First-principles data

C4H12N2S2Zn in C2/c
functional: r2SCAN+rVV10
electron occupation of the 2p subshell per carbon atom: 2.9
mean energy of the filled carbon 2p states measured from the valence band edge: -5.53 eV
electron occupation of the 3p subshell per sulfur atom: 4.6
mean energy of the filled sulfur 3p states measured from the valence band edge: -1.54 eV

Ga<sub>3</sub>Sn<sub>5</sub> in P4/mmm, tetragonal
functional: r²SCAN
electron occupation of the 5p subshell per tin atom: 2.2
E<sub>F</sub>-referenced center of mass of the occupied Sn 5p partial DOS: -3.50 eV

Ca<sub>6</sub>PdZn<sub>5</sub> in Cmmm, orthorhombic
functional: r²SCAN
electron occupation of the 4d subshell per palladium atom: 9.7
E<sub>F</sub>-referenced center of mass of the occupied Pd 4d partial DOS: -2.66 eV
electron occupation of the 3d subshell per zinc atom: 10
E<sub>F</sub>-referenced center of mass of the occupied Zn 3d partial DOS: -7.20 eV

Ba<sub>6</sub>BiSb<sub>2</sub>At<sub>3</sub> in C2/m, monoclinic
functional: r2SCAN+rVV10
electron occupation of the 5s subshell per antimony atom: 1.8
mean energy of the filled antimony 5s states measured from the valence band edge: -7.38 eV
electron occupation of the 5p subshell per antimony atom: 5.0
mean energy of the filled antimony 5p states measured from the valence band edge: -0.55 eV
electron occupation of the 6p subshell per astatine atom: 5.7
mean energy of the filled astatine 6p states measured from the valence band edge: -3.48 eV

Sr<sub>4</sub>Ir<sub>2</sub>Zn<sub>3</sub> in C2/m, monoclinic
functional: r²SCAN
electron occupation of the 5d subshell per iridium atom: 8.8
E<sub>F</sub>-referenced center of mass of the occupied Ir 5d partial DOS: -2.01 eV
electron occupation of the 3d subshell per zinc atom: 10
E<sub>F</sub>-referenced center of mass of the occupied Zn 3d partial DOS: -7.12 eV

AgSnAsS<sub>4</sub> in Imma, orthorhombic
functional: r²SCAN
electron occupation of the 4d subshell per silver atom: 9.8
mean energy of the filled silver 4d states measured from the valence band edge: -3.31 eV
electron occupation of the 5s subshell per tin atom: 1.2
mean energy of the filled tin 5s states measured from the valence band edge: -8.42 eV
electron occupation of the 5p subshell per tin atom: 1.9
electron occupation of the 4s subshell per arsenic atom: 2.0

C<sub>18</sub>H<sub>13</sub>BF<sub>2</sub>N<sub>2</sub>O<sub>3</sub> in P-1, triclinic
functional: r2SCAN+rVV10
electron occupation of the 2p subshell per carbon atom: 2.7
mean energy of the filled carbon 2p states measured from the valence band edge: -4.93 eV
electron occupation of the 1s subshell per hydrogen atom: 0.7
mean energy of the filled hydrogen 1s states measured from the valence band edge: -5.86 eV
electron occupation of the 2p subshell per boron atom: 1.1
mean energy of the filled boron 2p states measured from the valence band edge: -6.91 eV

Ta<sub>2</sub>CoRh<sub>5</sub> in Pbam, orthorhombic
functional: r²SCAN
electron occupation of the 5d subshell per tantalum atom: 3.8
E<sub>F</sub>-referenced center of mass of the occupied Ta 5d partial DOS: -3.36 eV
electron occupation of the 3d subshell per cobalt atom: 7.7
E<sub>F</sub>-referenced center of mass of the occupied Co 3d partial DOS: -2.35 eV
electron occupation of the 4d subshell per rhodium atom: 8.2
E<sub>F</sub>-referenced center of mass of the occupied Rh 4d partial DOS: -3.07 eV